Q: What does r2SCAN molecular dynamics give for a recoiling Se atom in WSe2 (2H polytype, bonded to 3 W, 150-atom cell at 0 K, at r2SCAN+rVV10's lattice, kicked along [-1 0.24 0.76 0.03], 38° from pointing at a bonded neighbour, on a line that passes 1.0 Å from the Se atom 3.1 Å ahead, one trajectory after a recoil of 27.1 eV)?
A: The potential energy over the perfect crystal's (at 697.46 fs) is 13.94 eV and the potential energy over the perfect crystal's (at 1042.46 fs) is 11.87 eV.

Task: estimate the r2SCAN meta-GGA result for interstitial Ga in amorphous Ru72B28 (relaxed from the largest voids, mean over sites) (remark: this method missed its lab check; a learned potential made the glass; other atoms move most in some hops; single hops understate the barrier to diffusion).
Answer: barrier of the easiest single hop 1.63 eV

Q: What does HSE06 on r2SCAN geometries give for an O atom (bonded to 1 In and 3 Zn; 3.91 Å from the defect) at interstitial H (charge -1; as H on metal; nearest metals Zn at 1.7 Å, Zn at 1.7 Å, Zn at 2.1 Å, Zn at 2.6 Å and In at 3.1 Å) in amorphous In-Zn oxide (In:Zn = 1:5) (remark: such values missed their lab check; a learned potential made the glass; usually not the lowest form at this charge; the sign means little, as η is near 1)?
A: The quadrupole coupling C_Q of ¹⁷O is -2.24 MHz.

Task: estimate the ωB97M-V//ωB97X-D3(BJ) result for the gas-phase abstraction ScCp2Cl + SiH3 → ScCp2 + SiH3Cl (remark: this method missed its lab check on transition metals' reaction enthalpies).
Answer: reaction enthalpy at 298 K 18.8 kJ/mol, Gibbs energy of reaction at 100 °C and 1 bar 17.8 kJ/mol, Gibbs energy of reaction at 200 °C and 1 bar 18.2 kJ/mol, Gibbs energy of reaction at 300 °C and 1 bar 18.7 kJ/mol and Gibbs energy of reaction at 400 °C and 1 bar 19.3 kJ/mol

Q: What does HSE06 hybrid DFT give for Mg on Hf's site next to Si on Hf's site in HfZrO4 [Pc] (polar orthorhombic phase, Hf and Zr in alternate (001) planes, charge -1, spin 1/2, about C1 symmetry, nucleus: O with 1 Hf at 2.04 Å, 1 Zr at 2.15 Å and 1 O at 2.34 Å, with the most spin) (remark: this charge is never the stable one)?
A: The isotropic ¹⁷O hyperfine coupling a is -44.5 MHz, the axial ¹⁷O hyperfine coupling b (A∥ = a + 2b) is -116 MHz, the quadrupole coupling eQVzz/h of ¹⁷O is -12.5 MHz, the field-gradient asymmetry η is 0.29, the net spin on the atom (in its Voronoi cell) is 0.749 electrons and the net s spin on the atom (in its PAW sphere) is 0.011 electrons.

Q: What does r2SCAN on r2SCAN+rVV10 geometries give for a surface Rh atom (bonded to 9 Rh, and to I of the adsorbate; 0.1 Å above the adsorbate-free surface's top heavy atom; one of 3 alike) beside reacted HI (split into I (on Rh) and H (on Rh)) on Rh(111) (clean surface) (coverage 1.01 per nm²) (remark: other products may be lower)?
A: The Bader charge of Rh (ground state) is -0.04 e and the Bader charge of Rh (with the core hole, counting its charge) is -0.14 e.

Q: What does r2SCAN+rVV10 give for the removal of one surface atom as CO2(g) on initially bare 4H-SiC(11-20), after adsorbing 29.8 O per nm² (1.07 nm² cell) (remark: not checked against measurements; a rebuilt layer, which a real surface needn't reach; an upper bound)?
A: The removal energy (at the easiest site found, with any ligands taken from the surface) is 0.03 eV.

Q: What does r2SCAN with a full core hole give for an O atom (of a hydroxyl; neighbours Zn at 2.04 Å (which has 5 O), In at 2.23 Å (5 O), In at 2.36 Å (6 O); H at 0.992 Å; 0.99 Å from the defect) at interstitial H (charge +1; as a hydroxyl; nearest metals Zn at 2.4 Å, In at 2.6 Å, Zn at 2.7 Å, In at 2.7 Å and In at 2.8 Å) in indium zinc oxide (amorphous, 5 In per 1 Zn) (1 eV broadening, energy scale calibrated to ZnO's measured peak) (remark: not checked against measurements; a learned potential made the glass)?
A: The peak cross-section of the O K-edge absorption (the only peak) is 1.39 Mb.